DFT results

Au2Cd [Immm] by DFT-PBEsol → polycrystalline transverse sound velocity 1.237 km/s, Debye temperature (elastic) 160.1 K
ordered Si0.5Ge0.5N [No. 31] by PET-OMat-S (machine-learned potential) → polycrystalline transverse sound velocity 4.253 km/s, Debye temperature (elastic) 583.6 K